DFT results

Calculations on the recoil ejection of NH2 from the surface of AlN(0001) fully capped at the top Al atoms by NH₂ (three in four) and NH₃ (one in four) (5.31 eV of recoil energy imparted along the outward normal to the entire NH₂ moiety, attached via 1 N–Al bond with its N lying 0.57 Å beneath the topmost atom, 1.00 nm² simulation cell, 0 K, single run) with r2SCAN molecular dynamics yield a force pulling the NH₂ fragment back toward the surface at 75.41 fs of 0.31 eV/Å and a force pulling the NH₂ fragment back toward the surface at 93.41 fs of 0.22 eV/Å.